Calculated properties

Pt2NiCu9 (space group Cmmm) by DFT (PBEsol) → density of states within about 0.4 eV of the Fermi level 0.591 states/eV per atom
C2MgN2Se2 (space group P21/c) by PET-OMat-S (machine-learned potential) (remark: doubtful: it includes the strain energy of another functional's geometry) → formation energy -0.08 eV per atom
tetragonal Nb-Mn-Pd compound NbMnPd6 (space group No. 123) by DFT (PBEsol) → formation energy -0.37 eV per atom
triclinic C4 Cl4 S3 (space group No. 2) by PET-MAD-S 1.6+D3(BJ) (machine-learned potential) → bulk modulus 9 GPa
orthorhombic tin selenide Sn3Se4 (space group No. 55) by DFT (PBEsol) → calculated band gap 0.00 eV
tetragonal W-Ni compound WNi8 (space group No. 139), -2.4% uniaxial strain along [100] by HSE06 hybrid DFT → calculated band gap 0.00 eV
tetragonal Ba2 Se3 Sr2 Te1 (space group No. 139), at 8 GPa by r2SCAN meta-GGA → electron effective mass 0.35 electron masses
Al5As4Sb (space group I-4) by vdW-DF2 → hole mass (harmonic mean over directions) 0.170 m_e, shear modulus (Hill average) 36.41 GPa, Young's modulus (Hill average) 88.94 GPa, elastic constant C11 94.74 GPa, elastic constant C12 28.68 GPa
orthorhombic Al1 As1 In3 P2 Sb1 (space group No. 46), +2% biaxial strain in the (001) plane by mBJ → calculated smallest direct gap 0.657 eV
orthorhombic cadmium silicon arsenide (space group No. 38) by DFT (PBEsol) → volume 24.5 Å³ per atom
ZrV2C2 (space group Immm), on the lattice of ZrNb2C2 by HSE06 hybrid DFT → density of states within about 0.2 eV of the Fermi level 0.287 states/eV per atom
cubic W-In-Sn compound W6InSn (space group No. 200), on the lattice of Nb6InSn by r2SCAN meta-GGA → mean distance to the nearest neighbour 2.729 Å, mean distance from the W site to its 14 nearest neighbours 3.082 Å
monoclinic C6 Cl4 S4 (space group No. 14), +1.2% uniaxial strain along [001] by r²SCAN+D3(BJ) → longest distance from S to its first shell of neighbours 1.759 Å, mean transverse strain -0.860 %
rhombohedral bismuth, -1% biaxial strain in the (10-10) plane by r2SCAN meta-GGA → lattice constant c 12.24 Å, density 9.574 g/cm³, mean distance to the nearest neighbour 3.065 Å, shortest distance from Bi to its first shell of neighbours 3.065 Å, longest distance from Bi to its first shell of neighbours 3.602 Å, strain normal to the (10-10) plane 0.802 %; vs experimental value: unstrained Bi (R-3m): a = 4.55, c = 11.85 Å, density 9750 kg/m³ (at STP)
cubic magnesium cobalt gallium carbide MgCo6GaC2 (space group No. 225) by DFT-LDA (remark: doubtful: it includes the strain energy of another functional's geometry) → formation energy -0.18 eV per atom
Zr3NiGe2Si2 (space group Pmm2) by optB88-vdW → density of states within about 0.2 eV of the Fermi level 0.393 states/eV per atom
monoclinic Ga2 In2 S5 Se1 (space group No. 5) by B1WC → calculated smallest direct gap 0.944 eV
Nb2Pb (space group I4/mmm) by DFT (PBEsol) → lowest optical phonon at the zone centre (negative if imaginary) 136.8 cm⁻¹
orthorhombic tantalum vanadium oxide TaVO5 (space group No. 26), on the lattice of TaNbO5 by DFT (PBEsol) → calculated smallest direct gap 1.619 eV
monoclinic S1 Se7 Ta1 W3 (space group No. 8) by r²SCAN+D3(BJ) → lattice constant a 26.44 Å, lattice constant b 3.322 Å, lattice constant c 5.753 Å, density 8.868 g/cm³, mean distance to the nearest neighbour 2.506 Å, β of the conventional cell 102.5 °
tetragonal As1 In4 Sb3 (space group No. 121), on the lattice of Ga4AsSb3 by HSE06 hybrid DFT → calculated band gap 1.23 eV
tetragonal Ag1 F1 Sr1 Te1 (space group No. 129) by DFT (PBEsol) → calculated smallest direct gap 1.327 eV
monoclinic lithium manganese oxide LiMn3O6 (space group No. 12) by r2SCAN meta-GGA → formation energy -2.09 eV per atom
tetragonal lanthanum nickel nitride La3Ni2N6 (space group No. 139), at 3 GPa by r2SCAN meta-GGA → lattice constant a 3.789 Å, lattice constant c 20.05 Å, density 7.130 g/cm³, mean distance to the nearest neighbour 2.052 Å, shortest distance from La to its first shell of neighbours 2.437 Å, longest distance from La to its first shell of neighbours 2.698 Å
tetragonal hafnium niobium molybdenum nitride HfNb5MoN7 (space group No. 107) by DFT (PBEsol) → density of states within about 0.4 eV of the Fermi level 0.397 states/eV per atom
monoclinic yttrium oxide Y5O7 (space group No. 12) by MACE-MPA-0 (machine-learned potential) → volume 14.2 Å³ per atom
MoMnIrGe (space group F-43m) by DFT (PBEsol) (remark: doubtful) → density of states within about 0.2 eV of the Fermi level 0.334 states/eV per atom, mean Fermi velocity 3.403 10⁵ m/s, spin polarisation near the Fermi level 45.34 %, shear modulus (Hill average) 100.1 GPa, Young's modulus (Hill average) 264.6 GPa, elastic constant C11 349.5 GPa
hexagonal thallium rubidium lanthanum oxide TlRbLa2O4 (space group No. 187) by DSH → calculated smallest direct gap 3.714 eV
cubic chromium nickel sulfide CrNi3S4 (space group No. 215) by PET-OMat-S (machine-learned potential) → lowest optical phonon at the zone centre (negative if imaginary) 123.5 cm⁻¹
Pb2GaNbO6 (space group Fm-3m) by DFT (PBEsol) → hole mass (harmonic mean over directions) 0.450 m_e
rhombohedral yttrium scandium aluminum nitride Y3Sc3Al2N8 (space group No. 160) by HISS → calculated band gap 1.59 eV
GdVO4 (space group I41/amd) by MVS → magnetic moment 1.17 μB per atom